Simulation summary

Calculations on vaterite-type YBO3 (C2/c, monoclinic) with HSE06's gap, shifted by Allen-Heine-Cardona theory (r2SCAN) and a learned potential's expansion (of a structure that only it relaxed) yield a renormalised energy gap at 300 K based on r2SCAN phonons of 6.33 eV.

Calculations on Al4B6O15 (R3) with HSE06's gap, shifted by Allen-Heine-Cardona theory (r2SCAN) and a learned potential's expansion (of a structure that only it relaxed) yield a renormalised energy gap at 300 K based on r2SCAN phonons of 6.73 eV.